Computed values

Crystal; Symmetry; System; Functional; Remark; Result
ZnSiN2; R3m, No. 160; -; optB88-vdW; -; hole mass (harmonic mean over directions) 0.583 m_e
Co3Pd2; C2/m, No. 12; -; MEAM (force field); -; volume 12.6 Å³ per atom
AuCuSn8(010); C222, No. 21; 17.6 Å film; PBE; -; surface energy 0.34 J/m²
Ga2AlBP4; Cm, No. 8; -; r2SCAN; doubtful: it includes the strain energy of another functional's geometry; formation energy -0.42 eV per atom